Computed values

* Cr2Ga6Hf3 (space group #59): r2SCAN ρ 9.58 g/cm3, signed distance to the hull of all other phases (positive above) 2 meV/atom, cohesive energy (E_coh) 4.33 eV per atom, Fermi-level density of states 0.49 per eV per atom
* AsMgPSi (space group #24): r2SCAN ρ 2.98 g/cm3, signed distance to the hull of all other phases (positive above) 4 meV/atom, cohesive energy (E_coh) 3.63 eV per atom
* γ′-GaSe: r2SCAN+rVV10 ρ 5.02 g/cm3, signed distance to the hull of all other phases (positive above) -86 meV/atom, cohesive energy (E_coh) 3.54 eV per atom [measured: GaSe (phase not stated): density 5.03 g/cm³ (298 K)]
* Ca3IrLa (space group #12): r2SCAN ρ 4.32 g/cm3, cohesive energy (E_coh) 3.80 eV per atom, Fermi-level density of states 0.82 per eV per atom
* AuPd5Te (space group #123): r2SCAN ρ 11.80 g/cm3, signed distance to the hull of all other phases (positive above) 2 meV/atom, cohesive energy (E_coh) 3.93 eV per atom, Fermi-level density of states 0.46 per eV per atom
* SSb3Zr5 (space group #193): r2SCAN ρ 7.51 g/cm3, signed distance to the hull of all other phases (positive above) -6 meV/atom, cohesive energy (E_coh) 5.40 eV per atom, Fermi-level density of states 0.51 per eV per atom
* ScCuSi (space group P-62m): r2SCAN ρ 4.90 g/cm3, signed distance to the hull of all other phases (positive above) -46 meV/atom, cohesive energy (E_coh) 4.89 eV per atom, Fermi-level density of states 0.16 per eV per atom [measured: density 4.85 g/cm³ (Fe2P type, X-ray density, X-ray powder diffraction)]
* As7Ge4InRb2 (space group #8): r2SCAN+rVV10 ρ 4.73 g/cm3, signed distance to the hull of all other phases (positive above) 38 meV/atom, cohesive energy (E_coh) 3.26 eV per atom, Fermi-level density of states 0.08 per eV per atom
* CuNiMnO4 (space group Imma): r2SCAN+U ρ 5.63 g/cm3, signed distance to the hull of all other phases (positive above) 50 meV/atom
* Pr4Ni3Zn (space group Pmm2): r2SCAN ρ 7.18 g/cm3, signed distance to the hull of all other phases (positive above) 13 meV/atom, Fermi-level density of states 0.79 per eV per atom
* H4Na2Ni (space group #139): PBEsol ρ 2.68 g/cm3, signed distance to the hull of all other phases (positive above) -1 meV/atom, Fermi-level density of states 0.14 per eV per atom
* BiInO4 (space group #13): r2SCAN ρ 8.21 g/cm3, signed distance to the hull of all other phases (positive above) 31 meV/atom, cohesive energy (E_coh) 3.94 eV per atom
* O8SmTlW2 (space group #12): r2SCAN ρ 8.42 g/cm3, signed distance to the hull of all other phases (positive above) 8 meV/atom
* Br6HgPdRb2 (space group #139): r2SCAN+rVV10 ρ 4.93 g/cm3, signed distance to the hull of all other phases (positive above) 19 meV/atom, cohesive energy (E_coh) 2.67 eV per atom
* Ag2O7W2 (space group #2): r2SCAN ρ 7.69 g/cm3, signed distance to the hull of all other phases (positive above) -7 meV/atom, cohesive energy (E_coh) 5.51 eV per atom
* AuCa2Ga5 (space group #63): r2SCAN ρ 6.40 g/cm3, signed distance to the hull of all other phases (positive above) 29 meV/atom, cohesive energy (E_coh) 3.27 eV per atom, Fermi-level density of states 0.32 per eV per atom
* MgMn2Mo3O12 (space group #13): r2SCAN+U ρ 5.03 g/cm3, signed distance to the hull of all other phases (positive above) 2 meV/atom
* Bi2S6Ta3 (space group #193): r2SCAN+rVV10 ρ 7.78 g/cm3, signed distance to the hull of all other phases (positive above) -34 meV/atom, cohesive energy (E_coh) 5.45 eV per atom, Fermi-level density of states 0.30 per eV per atom
* Al2S6Zn3 (space group #146): r2SCAN+rVV10 ρ 3.28 g/cm3, signed distance to the hull of all other phases (positive above) 38 meV/atom, cohesive energy (E_coh) 3.91 eV per atom
* rutile O2Sn: r2SCAN ρ 6.90 g/cm3, signed distance to the hull of all other phases (positive above) -514 meV/atom, cohesive energy (E_coh) 4.85 eV per atom [measured: density 6950 kg/m³ (tetragonal, 293 K), cohesive energy 4.76 eV per atom (heats of formation)]
* Ca2Zn2As3 (space group C2/m): r2SCAN ρ 4.77 g/cm3, signed distance to the hull of all other phases (positive above) 8 meV/atom, cohesive energy (E_coh) 3.18 eV per atom
* Sc4SbTe4 (space group C2/m): r2SCAN+rVV10 ρ 5.42 g/cm3, signed distance to the hull of all other phases (positive above) 6 meV/atom, cohesive energy (E_coh) 4.65 eV per atom, Fermi-level density of states 0.30 per eV per atom
* HfNbSb (space group I4/mmm): r2SCAN ρ 10.42 g/cm3, cohesive energy (E_coh) 5.60 eV per atom, Fermi-level density of states 0.51 per eV per atom
* CGa2Mn6 (space group #123): r2SCAN ρ 6.69 g/cm3, signed distance to the hull of all other phases (positive above) 1 meV/atom, cohesive energy (E_coh) 3.79 eV per atom, Fermi-level density of states 0.50 per eV per atom
* Ni3Pt (space group #47): r2SCAN ρ 12.93 g/cm3, signed distance to the hull of all other phases (positive above) 34 meV/atom, cohesive energy (E_coh) 4.97 eV per atom, Fermi-level density of states 1.22 per eV per atom
* Ga2O5Sr2 (space group #61): r2SCAN ρ 5.08 g/cm3, signed distance to the hull of all other phases (positive above) -1 meV/atom, cohesive energy (E_coh) 5.20 eV per atom
* Zr3AsTe3 (space group P3m1): r2SCAN+rVV10 ρ 6.72 g/cm3, signed distance to the hull of all other phases (positive above) 33 meV/atom, cohesive energy (E_coh) 5.20 eV per atom, Fermi-level density of states 0.69 per eV per atom
* FeO6Sr2U (space group #14): r2SCAN+U ρ 6.68 g/cm3, signed distance to the hull of all other phases (positive above) 45 meV/atom
* Hf2N (space group #136): r2SCAN ρ 13.40 g/cm3, signed distance to the hull of all other phases (positive above) 10 meV/atom, cohesive energy (E_coh) 7.25 eV per atom, Fermi-level density of states 0.40 per eV per atom
* AgTe2Tl3 (space group #14): r2SCAN+rVV10 ρ 8.84 g/cm3, signed distance to the hull of all other phases (positive above) -1 meV/atom, cohesive energy (E_coh) 2.83 eV per atom
* Zn2InSbO6 (space group R3): r2SCAN ρ 6.79 g/cm3, cohesive energy (E_coh) 4.17 eV per atom
* alpha-BeO4S: r2SCAN ρ 2.50 g/cm3, signed distance to the hull of all other phases (positive above) -185 meV/atom, cohesive energy (E_coh) 5.00 eV per atom [measured: density 2.5 g/cm³ (tetragonal, 298 K)]